Relaxed structures from a DFT study of these cases:
- a Si dangling bond (backed by two O and one Si) with Al in place of the Si near the interface of SiO2 on Si(001) (model 2)
- a Si dangling bond (backed by two O and one Si) near the interface of SiO2 on Si(001) (model 2)

They can include metastable forms and reference structures, such as a clean host or a free molecule. Learned potentials proposed many of the starting structures, and made any amorphous part.

A periodic cell (AlH5O84Si166, charge -1, net moment 1 μB), relaxed in HSE06:
256
Lattice="12.1738 0 0 0 12.1738 0 0.0833 -0.0539 29.9199" pbc="T T T"
H 12.116 8.156 0.066
Si 9.062 6.932 0.218
Si 7.035 10.735 0.545
Si 4.122 5.253 0.685
O 7.853 7.913 0.689
Si 0.949 0.393 0.823
O 8.618 5.558 0.942
Si 10.064 3.001 1.111
O 3.918 6.803 1.089
Si 11.159 7.742 1.104
H 3.54 1.225 1.177
Si 4.928 1.751 1.246
Si 0.023 4.092 1.238
O 2.063 11.423 1.169
Si 10.926 11.629 1.276
O 3.007 9.101 1.904
Si 7.328 8.839 1.955
Si 6.169 0.043 2.225
Si 1.145 2.33 2.297
Si 8.75 4.587 2.254
Si 4.757 3.757 2.38
Si 3.564 7.656 2.435
Si 9.942 1.139 2.496
Si 12.062 6.065 2.479
Si 11.009 9.643 2.48
Si 2.532 10.562 2.474
Si 6.754 4.275 3.549
Si 5.607 8.012 3.528
Si 7.949 0.658 3.645
Si 9.045 9.191 3.631
Si 4.373 11.498 3.628
Si 2.971 3.005 3.681
Si 1.81 6.681 3.709
Si 10.286 5.459 3.837
Si 0.652 10.219 3.84
Si 11.667 1.811 3.881
Si 6.151 6.133 4.905
Si 3.696 1.169 4.98
Si 7.327 2.478 4.994
Si 2.41 4.842 5.049
Si 4.961 9.725 5.034
Si 8.51 10.996 5.029
Si 9.655 7.355 5.053
Si 0.066 12.106 5.137
Si 10.99 3.654 5.163
Si 1.242 8.432 5.179
Si 4.31 5.487 6.306
Si 1.913 0.57 6.422
Si 5.507 1.834 6.351
Si 9.128 3.035 6.428
Si 7.875 6.711 6.413
Si 11.518 7.893 6.437
Si 3.124 9.102 6.411
Si 6.725 10.371 6.42
Si 10.353 11.545 6.412
Si 0.636 4.281 6.482
Si 6.117 0.026 7.75
Si 4.909 3.668 7.708
Si 3.704 7.278 7.746
Si 9.752 1.199 7.767
Si 1.269 2.413 7.765
Si 8.524 4.879 7.764
Si 12.163 6.097 7.817
Si 7.299 8.54 7.775
Si 10.955 9.733 7.786
Si 2.507 10.93 7.78
Si 7.939 0.596 9.128
Si 11.598 1.806 9.108
Si 3.096 3.048 9.097
Si 6.712 4.258 9.121
Si 1.857 6.723 9.114
Si 5.487 7.924 9.135
Si 9.124 9.132 9.133
Si 0.641 10.343 9.108
Si 4.316 11.582 9.131
Si 10.339 5.476 9.152
Si 2.481 4.88 10.437
Si 0.041 -0.013 10.478
Si 3.693 1.228 10.486
Si 7.314 2.412 10.475
Si 10.961 3.624 10.467
Si 6.129 6.106 10.473
Si 9.741 7.327 10.49
Si 1.248 8.543 10.496
Si 4.899 9.763 10.496
Si 8.542 10.955 10.505
Si 1.871 0.589 11.843
Si 9.131 3.013 11.833
Si 0.643 4.264 11.76
Si 4.306 5.485 11.806
Si 11.562 7.957 11.835
Si 10.395 11.55 11.845
Si 5.508 1.81 11.868
Si 7.929 6.739 11.86
Si 3.066 9.189 11.856
Si 6.719 10.357 11.869
Si 1.265 2.455 13.12
Si 8.499 4.864 13.146
Si 12.154 6.079 13.089
Si 3.733 7.338 13.124
Si 9.735 1.179 13.194
Si 4.944 3.678 13.185
Si 7.372 8.579 13.254
Si 11.012 9.767 13.275
Si 2.448 10.973 13.301
Si 6.048 12.139 13.256
Si 1.83 6.758 14.333
Si 10.326 5.452 14.449
Si 11.612 1.843 14.45
Si 3.104 3.034 14.47
Si 5.531 7.932 14.546
Si 7.897 0.548 14.564
Si 6.739 4.308 14.6
Si 9.191 9.224 14.662
Si 0.633 10.383 14.72
Si 4.263 11.504 14.72
Si 2.45 4.95 15.627
Si 10.942 3.627 15.804
Si 9.869 7.285 15.78
Si 3.667 1.279 15.938
Si 7.385 2.431 15.861
Si 1.351 8.432 15.911
Si 12.158 0.163 15.981
Si 6.115 6.147 15.97
Si 4.918 9.612 16.085
Si 8.493 11.02 16.102
Si 0.588 4.509 16.947
Si 4.017 5.976 17.016
O 7.254 6.547 17.055
Si 11.783 7.421 17.087
Si 10.117 0.256 17.214
Si 5.552 1.944 17.21
Si 9.336 2.574 17.186
Si 1.784 0.935 17.309
Si 3.3 8.259 17.282
Si 6.819 9.93 17.451
O 0.086 5.939 17.598
O 5.263 3.303 18.053
H 2.152 11.989 18.21
O 5.989 0.803 18.271
Al 7.414 7.638 18.431
O 11.528 8.273 18.43
Si 1.435 3.01 18.493
O 9.118 3.295 18.666
Si 4.23 4.372 18.7
O 3.018 8.517 18.885
Si 6.048 11.518 18.975
O 2.863 3.563 19.063
O 9.009 7.654 19.138
O 9.876 10.113 19.149
Si 10.272 8.572 19.408
Si 10.485 11.585 19.363
O 6.218 7.21 19.61
O 4.561 11.27 19.6
O 0.416 2.938 19.753
O 12.057 11.626 19.822
O 4.874 4.922 20.065
O 7.083 11.598 20.23
Si 8.88 3.142 20.262
O 7.879 1.907 20.533
Si 2.936 8.282 20.489
O 9.658 0.033 20.611
Si 5.369 6.362 20.645
O 2.335 12.123 20.753
O 1.42 7.896 20.902
O 10.934 8.547 20.886
Si 3.67 11.204 20.937
Si 8.124 0.378 21
O 10.293 2.842 20.985
O 8.213 4.435 20.98
O 4.002 7.183 21.017
Si 0.758 12.055 21.124
Si 11.884 2.719 21.178
O 3.253 9.681 21.226
O 0.201 1.277 21.709
Si 12.166 7.861 21.655
O 11.738 6.311 21.786
O 6.255 5.925 21.956
O 4.545 11.7 22.199
O 0.123 3.796 22.295
Si 7.307 4.747 22.298
O 0.632 10.959 22.279
H 7.953 0.225 22.447
O 6.581 3.363 22.763
Si 12.005 5.236 22.938
O 12.235 8.597 23.114
Si 12.206 10.161 23.522
O 8.226 5.181 23.575
Si 4.591 -0.035 23.741
O 1.133 5.733 23.734
O 4.957 1.53 23.765
O 10.707 10.719 23.797
O 10.798 5.257 23.997
Si 6.097 2.604 24.1
O 3.142 11.862 24.404
Si 9.406 4.764 24.6
O 5.706 11.35 24.591
O 9.529 3.153 24.747
O 0.968 10.417 24.83
O 8.203 10.605 24.785
O 7.31 1.831 24.863
O 3.219 5.203 25.045
O 5.598 6.326 24.971
O 6.321 8.848 24.969
Si 9.721 11.072 25.023
O 5.454 3.71 25.079
O 9.646 0.512 25.228
Si 1.635 5.381 25.206
Si 6.718 10.365 25.342
Si 8.82 1.891 25.451
Si 4.732 5.07 25.501
Si 2.369 10.931 25.462
O 0.968 3.962 25.657
Si 6.037 7.572 25.894
O 3.301 9.679 25.889
O 9.186 5.447 26.063
O 1.259 6.608 26.2
O 10.303 10.171 26.234
O 2.9 2.399 26.581
O 7.363 7.219 26.744
Si 1.38 2.889 26.801
O 2.11 11.723 26.844
O 0.441 1.547 26.857
O 4.845 7.884 26.939
O 8.778 2.197 27.036
O 6.647 10.538 26.972
O 4.733 5.126 27.119
H 3.63 2.635 27.16
Si 8.273 6 27.277
Si 3.722 8.975 27.289
O 12.012 8.492 27.507
Si 1.08 7.417 27.589
Si 11.12 9.863 27.578
Si 0.899 0.205 27.673
O 7.305 4.787 27.767
O 2.417 8.274 27.933
O 11.997 11.194 27.867
O 5.427 2.895 28.1
O 1.185 3.67 28.186
Si 5.771 4.485 28.157
O 5.482 0.271 28.293
O 4.414 10.027 28.322
Si 5.823 10.848 28.358
O 9.3 0.145 28.531
O 9.139 6.567 28.531
Si 8.876 1.705 28.553
O 0.907 6.264 28.732
O 10.003 9.776 28.772
Si 5.856 1.651 29.058
O 1.295 0.695 29.169
O 7.449 1.786 29.299
Si 1.311 4.787 29.321
O 9.856 2.645 29.425
O 5.486 5.11 29.609
Si 9.402 11.08 29.604
O 2.87 4.755 29.804

A periodic cell (AlH5O84Si166, charge -2), relaxed in HSE06:
256
Lattice="12.1738 0 0 0 12.1738 0 0.0833 -0.0539 29.9199" pbc="T T T"
H 12.122 8.155 0.064
Si 9.069 6.929 0.216
Si 7.039 10.732 0.547
Si 4.125 5.251 0.686
O 7.859 7.91 0.688
Si 0.954 0.393 0.824
O 8.627 5.553 0.938
Si 10.069 2.998 1.117
O 3.921 6.802 1.085
Si 11.166 7.74 1.104
H 3.546 1.224 1.175
Si 0.028 4.09 1.242
O 2.069 11.422 1.165
Si 4.934 1.75 1.251
Si 10.932 11.627 1.277
O 3.016 9.103 1.897
Si 7.336 8.835 1.958
Si 6.176 0.042 2.227
Si 1.153 2.329 2.299
Si 8.757 4.588 2.256
Si 4.765 3.758 2.381
Si 3.571 7.657 2.433
Si 9.95 1.137 2.498
Si 12.07 6.065 2.48
Si 11.017 9.642 2.481
Si 2.54 10.562 2.473
Si 6.762 4.276 3.55
Si 5.614 8.012 3.527
Si 7.957 0.657 3.647
Si 9.053 9.19 3.633
Si 4.379 11.498 3.628
Si 2.979 3.006 3.683
Si 1.819 6.683 3.709
Si 10.293 5.461 3.838
Si 0.661 10.22 3.84
Si 11.675 1.811 3.883
Si 6.161 6.135 4.906
Si 3.706 1.17 4.981
Si 7.338 2.479 4.994
Si 2.42 4.846 5.049
Si 4.97 9.725 5.034
Si 8.52 10.996 5.032
Si 9.664 7.356 5.056
Si 0.077 12.107 5.14
Si 11 3.656 5.165
Si 1.252 8.434 5.181
Si 4.321 5.489 6.308
Si 1.924 0.572 6.424
Si 5.519 1.835 6.351
Si 9.137 3.038 6.43
Si 7.884 6.713 6.416
Si 11.528 7.896 6.44
Si 3.135 9.104 6.413
Si 6.734 10.373 6.422
Si 10.363 11.546 6.416
Si 0.647 4.286 6.482
Si 4.925 3.67 7.707
Si 3.715 7.281 7.748
Si 6.128 0.029 7.753
Si 9.763 1.203 7.769
Si 1.283 2.42 7.763
Si 8.534 4.882 7.768
Si 12.173 6.1 7.821
Si 7.309 8.543 7.778
Si 10.966 9.734 7.79
Si 2.521 10.933 7.782
Si 7.949 0.601 9.132
Si 11.612 1.816 9.104
Si 3.112 3.051 9.094
Si 6.721 4.264 9.127
Si 1.869 6.726 9.117
Si 5.497 7.926 9.139
Si 9.133 9.135 9.136
Si 0.655 10.344 9.111
Si 4.33 11.584 9.136
Si 10.348 5.482 9.157
Si 2.498 4.88 10.436
Si 0.05 -0.005 10.47
Si 3.706 1.233 10.488
Si 7.328 2.419 10.481
Si 10.972 3.628 10.468
Si 6.142 6.112 10.481
Si 9.748 7.332 10.497
Si 1.262 8.545 10.501
Si 4.914 9.765 10.504
Si 8.552 10.959 10.508
Si 1.879 0.59 11.838
Si 9.141 3.03 11.84
Si 0.657 4.275 11.753
Si 4.317 5.492 11.813
Si 11.573 7.967 11.835
Si 10.409 11.558 11.839
Si 5.519 1.816 11.874
Si 7.938 6.745 11.874
Si 3.083 9.185 11.865
Si 6.736 10.35 11.88
Si 1.27 2.458 13.107
Si 12.151 6.081 13.081
Si 3.753 7.34 13.148
Si 9.742 1.185 13.186
Si 4.963 3.688 13.194
Si 8.536 4.881 13.166
Si 7.412 8.588 13.279
Si 11.012 9.779 13.272
Si 2.456 10.975 13.3
Si 6.06 12.139 13.257
Si 1.82 6.777 14.324
Si 11.614 1.859 14.443
Si 3.107 3.037 14.456
Si 10.334 5.542 14.478
Si 7.91 0.541 14.565
Si 6.761 4.325 14.611
Si 5.568 7.925 14.567
Si 9.26 9.153 14.688
Si 0.639 10.382 14.713
Si 4.272 11.498 14.717
Si 2.392 4.938 15.597
Si 10.911 3.65 15.772
Si 3.665 1.279 15.924
Si 7.381 2.428 15.857
Si 9.638 7.201 15.927
Si 1.3 8.426 15.928
Si 12.16 0.171 15.965
Si 6.065 6.12 16.012
Si 4.916 9.601 16.091
Si 8.514 10.987 16.075
Si 0.542 4.519 16.931
Si 3.943 5.963 16.973
Si 11.667 7.41 17.025
Si 10.114 0.253 17.192
Si 5.542 1.946 17.202
Si 9.334 2.577 17.17
Si 1.779 0.958 17.294
O 7.008 6.427 17.279
Si 3.268 8.254 17.266
Si 6.828 9.916 17.442
O 0.055 5.952 17.567
O 5.237 3.298 18.049
H 2.145 12.022 18.208
O 5.976 0.802 18.264
O 11.466 8.247 18.407
Si 1.425 3.04 18.475
Al 7.37 7.633 18.494
O 9.121 3.291 18.66
Si 4.215 4.395 18.67
O 3.025 8.491 18.885
Si 6.049 11.511 18.955
O 2.847 3.595 19.068
O 9.855 10.115 19.147
O 8.953 7.661 19.233
Si 10.48 11.58 19.34
Si 10.239 8.566 19.405
O 4.562 11.263 19.592
O 0.405 2.947 19.74
O 6.201 7.337 19.754
O 12.05 11.612 19.819
O 4.89 4.968 20.014
O 7.076 11.604 20.221
Si 8.874 3.147 20.251
O 7.873 1.913 20.531
Si 2.922 8.27 20.485
O 9.658 0.048 20.589
Si 5.344 6.385 20.675
O 2.332 12.115 20.746
O 1.399 7.905 20.894
O 10.926 8.566 20.88
Si 3.666 11.194 20.921
Si 8.124 0.381 20.981
O 10.284 2.858 20.99
O 8.197 4.435 20.976
O 3.946 7.154 21.06
Si 0.752 12.055 21.111
Si 11.877 2.725 21.161
O 3.248 9.673 21.218
Si 12.148 7.87 21.643
O 0.197 1.282 21.691
O 11.722 6.319 21.789
O 6.207 5.884 21.987
O 4.535 11.693 22.192
O 0.123 3.799 22.285
Si 7.29 4.731 22.295
O 0.631 10.977 22.287
H 7.961 0.222 22.431
O 6.592 3.333 22.768
Si 11.996 5.237 22.927
O 12.227 8.601 23.109
Si 12.203 10.164 23.516
O 8.213 5.172 23.573
O 1.122 5.73 23.735
Si 4.585 12.127 23.731
O 4.951 1.517 23.772
O 10.704 10.721 23.801
O 10.79 5.245 23.993
Si 6.093 2.589 24.104
O 3.138 11.851 24.403
Si 9.396 4.757 24.591
O 5.7 11.336 24.584
O 9.517 3.146 24.745
O 0.961 10.411 24.832
O 8.2 10.599 24.787
O 7.299 1.818 24.885
O 3.213 5.199 25.043
O 5.593 6.321 24.976
O 6.319 8.84 24.972
Si 9.717 11.067 25.025
O 5.447 3.703 25.073
O 9.64 0.507 25.238
Si 1.628 5.378 25.202
Si 6.713 10.359 25.339
Si 8.815 1.885 25.457
Si 4.726 5.062 25.498
Si 2.364 10.923 25.459
O 0.965 3.96 25.661
Si 6.034 7.566 25.897
O 3.295 9.672 25.892
O 9.181 5.441 26.057
O 1.258 6.605 26.2
O 10.298 10.165 26.236
O 2.9 2.4 26.581
O 7.361 7.214 26.747
Si 1.379 2.887 26.803
O 2.109 11.719 26.841
O 0.44 1.544 26.857
O 4.843 7.88 26.944
O 8.785 2.198 27.041
O 6.642 10.534 26.97
O 4.729 5.116 27.116
H 3.626 2.627 27.166
Si 8.273 5.994 27.274
Si 3.72 8.972 27.291
O 12.011 8.488 27.508
Si 1.079 7.412 27.59
Si 11.118 9.859 27.578
Si 0.899 0.201 27.673
O 7.303 4.782 27.764
O 2.416 8.27 27.936
O 11.996 11.19 27.864
O 5.427 2.89 28.102
O 1.185 3.665 28.189
Si 5.769 4.48 28.155
O 5.485 0.268 28.296
O 4.413 10.026 28.323
Si 5.825 10.845 28.36
O 9.303 0.144 28.534
O 9.141 6.561 28.528
Si 8.881 1.704 28.557
O 0.907 6.258 28.731
O 10.004 9.774 28.774
Si 5.858 1.647 29.063
O 1.297 0.691 29.167
O 7.452 1.785 29.299
Si 1.313 4.782 29.324
O 9.861 2.644 29.429
O 5.486 5.11 29.605
Si 9.406 11.079 29.609
O 2.873 4.753 29.802
